Computed values

Formula & System & Functional & Remark & Segregation energy with the solute's ground-state site in bulk NiSi taken as zero (negative when bound) [eV] \\
\hline
interstitial carbon in the asymmetric (2 $\bar{3}$ 5)/($\bar{1}$ 0 $\bar{1}$) boundary with 104° misorientation in MnP-structured NiSi & site ranked 47 of 147 by stability with a machine-learned interatomic potential (1 = most stable), 0.79 solute atoms/nm² & r²SCAN & not checked against measurements; the solute changed the boundary's structure; may depend on the cell's size & -0.33 \\